{"formula": "the aqueous cleavage of the Si-C bond of Si(OH)3-CH2SiH3 (a cluster model of SiC or SiCO) by F⁻", "case": "4 further explicit waters, etchant at 1 mol/L, associative path", "xc": "PBE0-D3(BJ)/SMD//B3LYP-D4", "remark": "this method missed its lab check", "Gibbs free energy of the reactant complex relative to the separated reactants at 25 °C [kJ/mol]": 9.9, "ΔG_TS1 relative to the sum of the isolated reactants (Si–F bond making, T = 25 °C) [kJ/mol]": 55.0, "Gibbs free energy change for forming the intermediate adduct from the separated reactants at 25 °C [kJ/mol]": 39.3, "free energy of the second transition state (Si–C bond breaking and hydrogen transfer) relative to the isolated reactants at 25 °C [kJ/mol]": 135.6, "ΔG of the product complex vs. separated reactants (25 °C) [kJ/mol]": -61.5}
{"formula": "wet-chemical Si-H bond oxidation by aqueous H2O2 in a Si(GeH3)3-H cluster representing SiGe", "case": "multistep oxidation in 1 M etchant with 3 extra explicit solvent waters", "xc": "PBE0-D3(BJ)/SMD//B3LYP-D4", "remark": "this method missed its lab check", "Gibbs free energy of the reactant complex relative to the separated reactants at 25 °C [kJ/mol]": 25.8, "Gibbs free energy change for forming the intermediate adduct from the separated reactants at 25 °C [kJ/mol]": 100.7, "Gibbs free energy of TS2 (H–O bond formation, Si–H and O–O bond cleavage) relative to the separated reactants at 25 °C [kJ/mol]": 133.0, "ΔG of the product complex vs. separated reactants (25 °C) [kJ/mol]": -382.5}
{"formula": "reaction in which H2O2 in water oxidizes the silicon–germanium bond of the SiGe model cluster SiH(GeH3)2-GeH3", "case": "3 additional explicit water molecules, 1 M etchant, single-step oxidation", "xc": "ωB97M-V/SMD//B3LYP-D4", "remark": "this method missed its lab check", "Gibbs free energy of the reactant complex relative to the separated reactants at 25 °C [kJ/mol]": 28.8, "Gibbs energy of the transition state relative to the separated reactants (Si-O forms, Ge-O forms, Si-Ge breaks, O-O breaks and 3 H transfers, 25 °C) [kJ/mol]": 146.0, "ΔG of the product complex vs. separated reactants (25 °C) [kJ/mol]": -386.4}
{"formula": "aqueous-phase reaction of H2O with GeH2F-GeH3 (Ge cluster model) that breaks the Ge-Ge bond", "case": "3 additional explicit water molecules, pure water, associative mechanism", "xc": "r²SCAN-D4/SMD//B3LYP-D4", "remark": "this method missed its lab check", "Gibbs free energy of the reactant complex relative to the separated reactants at 25 °C [kJ/mol]": 21.5, "ΔG for forming the first intermediate, an adduct, from the separate reactants at 25 °C [kJ/mol]": 70.0, "ΔG(TS2, Ge–Ge cleavage) vs. separated reactants at 25 °C [kJ/mol]": 139.9, "relative free energy of the bond-cleaved second intermediate bearing a new group on its center (25 °C, sum of isolated reactants set to zero) [kJ/mol]": 125.5, "ΔG of the product complex vs. separated reactants (25 °C) [kJ/mol]": 12.3}
{"formula": "Si–Si bond breaking by HCl attack on Si(OH)3-SiH3 in water (cluster model for Si)", "case": "extra explicit H2O: 3, etchant: 1 mol/L, preassociated, pathway: direct, no adduct", "xc": "LC-ωPBE-D3(BJ)/SMD//B3LYP-D4", "remark": "this method missed its lab check", "Gibbs free energy of the reactant complex relative to the separated reactants at 25 °C [kJ/mol]": 16.2, "free-energy barrier from the separated reactants for Si–Cl bond formation and Si–Si bond cleavage with 2 hydrogen transfers at 25 °C [kJ/mol]": 132.9, "ΔG of the product complex vs. separated reactants (25 °C) [kJ/mol]": -63.1}
{"formula": "the aqueous cleavage of the Si-N bond of Si(NH2)3-NHSi(OH)3 (a cluster model of silicon nitride) by H3PO4", "case": "3 further explicit waters, etchant at 1 mol/L, associative path", "xc": "PBE0-D3(BJ)/SMD//B3LYP-D4", "remark": "this method missed its lab check", "Gibbs free energy of the reactant complex relative to the separated reactants at 25 °C [kJ/mol]": -33.1, "Gibbs free energy of the first transition state (Si-O bond formation and H transfer) relative to the separated reactants at 25 °C [kJ/mol]": -1.5, "ΔG for forming the first intermediate, an adduct, from the separate reactants at 25 °C [kJ/mol]": -85.5, "TS2 free energy referenced to the free reactants (H-transfer step, T = 25 °C) [kJ/mol]": -40.1, "G(INT2, adduct) − G(separated reactants) at 25 °C [kJ/mol]": -56.8, "Gibbs free energy of the third intermediate (adduct) relative to the separated reactants at 25 °C [kJ/mol]": -59.7}
{"formula": "OH⁻-induced splitting of Ga(OH)2(H2O)-AsH2 (GaAs model cluster) at its Ga–As bond under aqueous conditions", "case": "with 2 extra water molecules treated explicitly, 1 mol L⁻¹ etchant, via hydrolysis", "xc": "PBE0-D3(BJ)/SMD//B3LYP-D4", "remark": "this method missed its lab check; includes the metal's uptake of water; the metal may hold too few waters", "Gibbs free energy of the reactant complex relative to the separated reactants at 25 °C [kJ/mol]": -58.9, "free energy of activation for step 1 (Ga-As bond rupture with Ga-O bond formation) relative to the separate reactants at 25 °C [kJ/mol]": 32.0, "Gibbs energy of the intermediate relative to the separated reactants (with the bond broken and no new group other than water on the metal, 25 °C) [kJ/mol]": 13.4, "TS2 free energy referenced to the free reactants (H-transfer step, T = 25 °C) [kJ/mol]": 12.5, "ΔG of the product complex vs. separated reactants (25 °C) [kJ/mol]": -44.1}
{"formula": "the aqueous cleavage of the Si-N bond of Si(NH2)2(OH)-NH2 (a cluster model of silicon nitride) by water (helped by H3PO4)", "case": "3 further explicit waters, etchant at 1 mol/L, associative path", "xc": "ωB97M-V/SMD//B3LYP-D4", "remark": "this method missed its lab check", "Gibbs free energy of the reactant complex relative to the separated reactants at 25 °C [kJ/mol]": -11.6, "ΔG_TS1 relative to the sum of the isolated reactants (Si–O bond making, T = 25 °C) [kJ/mol]": 6.4, "ΔG for forming the first intermediate, an adduct, from the separate reactants at 25 °C [kJ/mol]": -11.6, "G(INT2, adduct) − G(separated reactants) at 25 °C [kJ/mol]": -70.1, "ΔG(TS3, Si–N cleavage) vs. separated reactants at 25 °C [kJ/mol]": -37.2, "ΔG of the product complex vs. separated reactants (25 °C) [kJ/mol]": -114.3}